Relaxed structures from a DFT study of a Si dangling bond (backed by two Si and one Ge, a centre of the Pb family) near the interface of SiO2 on Si0.5Ge0.5(001) strained to Si

They can include metastable forms and reference structures, such as a clean host or a free molecule. Learned potentials proposed many of the starting structures, and made any amorphous part.

A reaction's end (FGe44H7O69Si89), relaxed in HSE06:
210
Lattice="10.8886 0 0 0 10.8886 0 0.5626 0.159 30.5215" pbc="T T T"
O 2.872 8.148 0.15
O 8.376 2.665 0.271
Si 4.406 4.152 0.636
Si 1.701 7.075 0.598
Si 3.941 9.308 0.639
Si 1.327 1.219 0.712
Si 7.284 1.537 0.773
Si 7.515 7.342 0.777
Si 9.149 9.101 0.754
Si 9.447 3.776 0.854
Si 2.812 5.394 1.879
Si 8.316 5.487 2.013
Ge 0.144 8.223 1.971
Ge 5.63 8.219 1.951
Si 2.808 10.857 2.015
Ge 5.72 2.793 2.055
Si 8.282 10.814 2.121
Ge 0.117 2.622 2.175
Ge 4.212 6.76 3.316
Ge 4.216 1.379 3.361
Si 1.543 4.076 3.395
Ge 9.718 6.785 3.436
Si 1.494 9.539 3.443
Si 7.022 4.152 3.48
Si 6.886 9.547 3.488
Ge 9.626 1.258 3.56
Si 2.882 8.167 4.749
Si 2.892 2.759 4.791
Ge 5.559 5.427 4.837
Si 8.31 8.188 4.796
Si 8.326 2.758 4.855
Ge 0.18 5.387 4.851
Ge 0.147 10.801 4.933
Ge 5.535 10.892 4.87
Ge 1.553 1.376 6.225
Ge 6.968 1.387 6.246
Si 4.196 4.077 6.239
Ge 1.576 6.806 6.217
Ge 6.979 6.819 6.224
Si 4.159 9.505 6.218
Si 9.668 4.06 6.255
Si 9.612 9.478 6.274
Si 2.874 5.414 7.644
Si 8.306 5.4 7.614
Ge 0.153 8.162 7.637
Ge 5.58 8.209 7.631
Si 2.845 10.846 7.623
Si 8.292 10.859 7.643
Ge 0.163 2.738 7.663
Ge 5.589 2.767 7.653
Ge 4.185 1.351 9.01
Ge 9.652 6.759 9.026
Si 1.517 9.521 9.039
Ge 9.637 1.344 9.062
Si 1.551 4.075 9.052
Si 6.991 4.09 9.052
Ge 4.208 6.804 9.057
Si 6.953 9.544 9.05
Si 2.891 2.739 10.438
Ge 11.037 5.379 10.449
Si 2.856 8.205 10.445
Si 8.303 8.164 10.386
Ge 5.556 10.887 10.444
Si 8.307 2.751 10.465
Ge 5.61 5.412 10.463
Ge 11.032 10.837 10.465
Ge 1.568 1.351 11.845
Ge 1.542 6.778 11.842
Si 9.603 9.475 11.801
Si 4.169 9.568 11.848
Ge 6.916 1.402 11.87
Si 4.225 4.066 11.853
Si 9.663 4.063 11.874
Ge 7.01 6.811 11.859
Ge 11.072 2.723 13.247
Si 2.916 5.405 13.239
Ge 10.959 8.118 13.205
Ge 5.583 8.237 13.187
Si 8.229 10.796 13.151
Si 8.343 5.411 13.275
Si 2.869 10.883 13.314
Ge 5.559 2.794 13.365
Ge 9.609 1.242 14.483
Si 1.597 4.068 14.632
Ge 4.267 6.839 14.613
Si 1.466 9.442 14.552
Si 6.928 9.531 14.642
Si 7.019 4.149 14.731
Ge 4.177 1.386 14.816
Ge 9.64 6.775 14.75
Si 10.93 10.714 15.848
Si 8.375 2.654 15.938
Si 2.811 8.161 15.957
Ge 11.138 5.381 16.064
Ge 5.817 5.711 16.115
Si 8.248 8.221 16.067
Ge 5.64 10.869 16.144
Si 3.018 2.988 16.202
O 1.054 0.872 16.593
Si 10.071 3.613 17.214
Si 4.228 4.592 17.343
Si 3.992 9.61 17.325
Si 9.426 9.74 17.337
Si 7.321 1.162 17.394
Si 1.832 6.573 17.38
Si 0.792 2.013 17.706
O 2.286 2.655 17.686
Ge 6.918 7.197 17.777
O 3.067 5.627 17.892
H 3.08 10.631 17.888
O 8.421 10.929 17.887
O 5.009 3.956 18.621
H 9.627 4.017 18.559
O 6.815 2.011 18.692
O 1.093 7.179 18.697
O 9.997 8.945 18.655
Si 5.313 8.579 18.906
O 11.225 1.251 19.063
Si 6.318 3.393 19.369
O 7.532 4.475 19.412
O 9.58 6.406 19.446
Si 10.624 7.654 19.413
Si 7.999 6.025 19.645
O 5.914 9.87 19.743
O 4.793 7.53 20.06
F 2.821 9.69 20.227
Si 10.919 1.268 20.637
H 2.137 10.227 20.59
O 5.854 3.083 20.869
O 11.007 8.136 20.911
O 9.344 1.202 21.015
O 0.689 2.6 21.219
O 7.759 6.318 21.238
Si 5.626 10.414 21.244
O 0.695 10.763 21.218
O 4.631 0.789 21.345
O 3.272 2.987 21.529
Si 4.591 7.677 21.663
Si 4.726 2.35 21.752
O 7.032 10.937 21.828
O 1.599 4.974 21.939
Si 10.891 9.42 21.872
O 3.072 7.266 22.025
Si 8.579 0.276 22.117
Si 1.805 3.36 22.099
O 5.001 9.187 22.101
O 9.328 9.731 22.113
O 5.548 6.671 22.486
Si 7.045 6.114 22.682
Si 2.35 6.084 22.847
O 7.017 4.558 23.151
O 5.228 2.552 23.277
O 0.756 9.165 23.261
O 8.74 0.958 23.561
O 1.556 2.823 23.597
O 3.48 5.247 23.643
O 1.356 6.716 23.943
O 7.759 6.963 23.864
Si 6.227 3.513 24.112
H 1.997 3.241 24.341
Si 0.679 8.084 24.459
O 10.046 7.765 24.803
Si 8.104 1.214 25.014
O 7.223 2.567 24.956
O 5.361 4.371 25.177
Si 3.939 5.119 25.173
Si 8.604 7.225 25.217
O 7.203 10.814 25.445
O 2.77 4.204 25.835
O 4.06 6.573 25.845
O 1.404 8.678 25.751
O 9.342 1.451 26.021
O 8.748 5.826 26.033
O 7.956 8.37 26.17
O 5.445 8.836 26.224
Si 6.889 9.56 26.432
H 2.858 10.636 26.406
O 0.788 2.678 26.679
Si 4.556 7.667 26.928
Si 2.165 9.459 26.941
Si 10.179 2.236 27.149
Si 2.06 3.56 27.134
O 9.389 3.617 27.49
Si 8.998 5.195 27.502
O 3.258 8.406 27.554
O 3.154 2.624 27.858
O 5.324 4.162 27.933
O 6.921 10.175 27.936
O 5.425 6.843 28.029
O 1.643 4.766 28.108
O 1.092 9.948 28.051
O 10.214 6.033 28.2
O 5.408 1.464 28.277
O 7.629 5.368 28.337
O 10.361 1.179 28.37
Si 4.602 2.836 28.537
Si 6.046 5.46 28.605
Si 6.176 0.236 29.014
Si 0.602 5.531 29.071
Si 11.03 10.761 29.074
O 9.926 9.747 29.699
O 1.428 6.714 29.796
O 5.114 10.222 29.84
H 7.783 7.261 29.87
O 7.264 0.913 29.988
O 4.441 3.152 30.116
O 10.914 4.479 30.138
H 2.498 2.267 30.25
O 5.777 5.393 30.207
O 0.971 0.332 30.375

A reaction's end (FGe44H7O69Si89), relaxed in HSE06:
210
Lattice="10.8886 0 0 0 10.8886 0 0.5626 0.159 30.5215" pbc="T T T"
O 2.873 8.149 0.153
O 8.376 2.667 0.271
Si 4.41 4.152 0.632
Si 1.703 7.074 0.599
Si 3.941 9.31 0.641
Si 1.327 1.221 0.712
Si 9.149 9.103 0.75
Si 7.284 1.539 0.773
Si 7.514 7.344 0.773
Si 9.448 3.776 0.854
Si 2.813 5.393 1.876
Si 8.315 5.489 2.009
Ge 0.143 8.223 1.968
Ge 5.629 8.219 1.95
Si 2.807 10.858 2.016
Ge 5.718 2.794 2.055
Si 8.28 10.814 2.12
Ge 0.113 2.619 2.177
Ge 4.21 6.76 3.314
Ge 4.213 1.381 3.362
Si 1.541 4.076 3.393
Ge 9.714 6.788 3.435
Si 1.489 9.54 3.441
Si 7.02 4.155 3.478
Si 6.882 9.548 3.487
Ge 9.62 1.258 3.561
Si 2.877 8.167 4.746
Si 2.887 2.761 4.791
Ge 0.175 5.387 4.849
Ge 5.555 5.428 4.836
Si 8.306 8.189 4.796
Si 8.32 2.759 4.854
Ge 0.142 10.8 4.933
Ge 5.529 10.892 4.87
Ge 1.545 1.379 6.224
Ge 6.962 1.389 6.245
Si 4.19 4.079 6.239
Ge 1.57 6.808 6.215
Ge 6.973 6.82 6.223
Si 4.151 9.504 6.217
Si 9.661 4.062 6.254
Si 9.606 9.48 6.275
Si 2.867 5.416 7.643
Si 8.298 5.4 7.614
Ge 0.147 8.162 7.636
Ge 5.572 8.209 7.631
Si 2.833 10.845 7.621
Si 8.285 10.861 7.642
Ge 0.153 2.739 7.663
Ge 5.582 2.768 7.653
Ge 4.174 1.35 9.003
Si 1.542 4.078 9.05
Ge 9.645 6.76 9.023
Si 1.504 9.525 9.042
Si 6.944 9.546 9.048
Ge 9.626 1.347 9.064
Si 6.981 4.092 9.055
Ge 4.198 6.806 9.059
Si 2.879 2.735 10.43
Ge 11.029 5.382 10.449
Si 2.847 8.211 10.446
Si 8.295 8.165 10.38
Ge 5.544 10.889 10.439
Si 8.295 2.754 10.469
Ge 5.598 5.412 10.467
Ge 11.015 10.838 10.471
Ge 1.557 1.353 11.843
Si 4.208 4.057 11.849
Ge 1.53 6.787 11.84
Si 9.579 9.477 11.806
Si 4.16 9.574 11.85
Ge 6.895 1.405 11.87
Si 9.655 4.066 11.875
Ge 7.003 6.816 11.856
Ge 11.062 2.723 13.248
Si 2.9 5.401 13.226
Ge 10.947 8.128 13.204
Ge 5.581 8.247 13.185
Si 8.191 10.792 13.157
Si 8.334 5.417 13.272
Si 2.859 10.889 13.317
Ge 5.536 2.788 13.372
Ge 9.592 1.231 14.465
Si 1.583 4.079 14.63
Ge 4.277 6.82 14.587
Si 1.456 9.451 14.552
Si 7.006 4.147 14.717
Ge 9.627 6.787 14.746
Si 6.888 9.542 14.675
Ge 4.146 1.393 14.839
Si 10.926 10.733 15.847
Si 8.357 2.646 15.912
Si 2.795 8.117 15.913
Ge 11.11 5.38 16.062
Ge 5.821 5.709 16.109
Si 8.254 8.243 16.07
Si 2.994 3.012 16.216
Ge 5.58 10.873 16.205
O 1.019 0.958 16.527
Si 10.024 3.625 17.205
Si 7.314 1.175 17.395
Si 4.234 4.606 17.354
Si 1.818 6.562 17.366
Si 3.957 9.503 17.351
Si 9.433 9.76 17.35
Si 0.748 2.036 17.701
O 2.226 2.715 17.687
Ge 6.95 7.183 17.774
O 3.066 5.639 17.89
O 8.406 10.935 17.885
F 2.828 10.378 18.097
H 9.553 4.052 18.531
O 5.044 4.024 18.639
O 6.862 2.062 18.685
O 1.101 7.21 18.672
O 9.987 8.958 18.668
H 3.9 1.599 18.793
H 4.536 1.229 18.884
Si 5.334 8.532 18.923
O 11.181 1.239 19.029
Si 6.335 3.417 19.389
Si 10.646 7.681 19.423
O 7.547 4.497 19.479
O 9.604 6.428 19.477
Si 8.027 6.044 19.677
O 5.869 9.858 19.751
O 4.798 7.495 20.079
Si 10.936 1.248 20.62
O 5.852 3.054 20.87
O 11.079 8.16 20.903
O 9.354 1.185 21.011
O 0.694 2.611 21.161
O 0.729 10.792 21.226
O 7.771 6.365 21.261
Si 5.648 10.383 21.275
O 4.663 0.755 21.422
O 3.277 2.956 21.535
Si 4.598 7.638 21.683
Si 4.733 2.331 21.772
O 7.079 10.849 21.824
O 1.611 4.96 21.916
Si 10.974 9.451 21.867
O 3.069 7.251 22.02
Si 8.621 0.245 22.118
Si 1.799 3.341 22.072
O 4.977 9.159 22.1
O 9.399 9.718 22.142
O 5.552 6.643 22.511
Si 7.063 6.117 22.701
Si 2.342 6.065 22.841
O 7.051 4.557 23.152
O 5.24 2.566 23.289
O 0.829 9.163 23.261
O 8.733 0.955 23.554
O 1.523 2.816 23.57
O 3.475 5.239 23.642
O 1.342 6.694 23.933
O 7.754 6.974 23.887
Si 6.246 3.523 24.116
H 1.98 3.217 24.314
Si 0.696 8.08 24.447
O 10.051 7.791 24.779
Si 8.11 1.214 25.011
O 7.234 2.572 24.965
O 5.381 4.395 25.17
Si 3.946 5.121 25.169
Si 8.623 7.241 25.223
O 7.207 10.817 25.45
O 2.789 4.198 25.837
O 4.057 6.579 25.838
O 1.414 8.64 25.761
O 9.352 1.449 26.015
O 8.778 5.839 26.033
O 7.978 8.381 26.184
O 5.461 8.829 26.218
Si 6.899 9.562 26.435
H 2.848 10.626 26.386
O 0.796 2.677 26.669
Si 4.564 7.667 26.922
Si 2.168 9.448 26.936
Si 10.188 2.236 27.141
Si 2.067 3.558 27.13
O 9.4 3.619 27.483
Si 9.008 5.197 27.5
O 3.274 8.414 27.556
O 3.153 2.619 27.862
O 5.326 4.157 27.929
O 6.922 10.174 27.941
O 5.429 6.838 28.021
O 1.096 9.942 28.046
O 1.643 4.763 28.104
O 10.216 6.033 28.212
O 5.409 1.461 28.275
O 7.633 5.363 28.325
O 10.37 1.181 28.364
Si 4.603 2.833 28.535
Si 6.05 5.456 28.597
Si 6.176 0.236 29.015
Si 0.608 5.527 29.072
Si 11.037 10.761 29.067
O 9.93 9.752 29.697
O 1.436 6.71 29.796
O 5.114 10.224 29.844
H 7.779 7.262 29.867
O 7.263 0.916 29.988
O 4.445 3.15 30.115
O 10.924 4.475 30.143
O 5.782 5.389 30.201
H 2.498 2.278 30.259
O 0.98 0.332 30.367
